rev-vdW-DF2 run on Ti(CH3)Cl3 adsorbed on Al-terminated Al3Ti(110) precovered with 3.6 CH3CH(CH2)CH3 per nm², 1.4 nm² cell finished: d(Ti–C) in the adsorbate = 2.04 Å, d(C–H) in the adsorbate = 1.10 Å, maximum Ti–Cl bond distance in the adsorbate = 2.22 Å